{"formula": "iron cluster containing 2 atoms on alpha-cristobalite SiO2(101), single silanol density 4.9 per nm²", "xc": "r²SCAN+rVV10", "remark": "this method missed its lab check; reactions weren't searched for, so a lower one may exist", "ΔE (surface-bond-breaking vs lowest-energy intact configuration) [eV]": -1.98}